DFT results

We ran HSE on the (In_Hf–N_O) defect complex in baddeleyite-type hafnium(IV) oxide (charge +3, spin 1/2, on the O site with 3 Hf at a mean 2.08 Å, about C1 symmetry, nucleus: In with 6 O at 2.07 to 2.26 Å, part of the defect, 2.93 Å from the atom with the most spin) (remark: the isotropic part lacks core polarization) and found that its smallest-magnitude principal component of the indium-115 hyperfine interaction is -6.30 MHz, its intermediate-magnitude principal value of the ¹¹⁵In hyperfine tensor is -7.45 MHz and its principal ¹¹⁵In hyperfine coupling constant of largest magnitude is -8.00 MHz.
We ran HSE on Ga on In's site next to interstitial F in bixbyite In2O3 (space group Ia-3) (charge 0, spin 1/2, on the In site with 6 O at a mean 2.18 Å, about C1 symmetry, nucleus: In with 6 O at 2.13 to 2.24 Å, 3.47 Å from the atom with the most spin) (remark: the isotropic part lacks core polarization) and found that its smallest-magnitude principal component of the indium-115 hyperfine interaction is -16.4 MHz, its intermediate-magnitude principal value of the ¹¹⁵In hyperfine tensor is -17.2 MHz and its principal ¹¹⁵In hyperfine coupling constant of largest magnitude is -18.4 MHz.
When F on O's site next to In on Sn's site in rutile SnO2 (space group P42/mnm) (charge +1, spin 1/2, about Cs symmetry, nucleus: In with 5 O at 2.06 to 2.29 Å and 1 F at 2.32 Å, part of the defect, 2.29 Å from the atom with the most spin) is calculated with HSE (remark: the isotropic part lacks core polarization), the smallest-magnitude principal component of the indium-115 hyperfine interaction is -48.7 MHz, the intermediate-magnitude principal value of the ¹¹⁵In hyperfine tensor is -50.8 MHz and the principal ¹¹⁵In hyperfine coupling constant of largest magnitude is -55.5 MHz.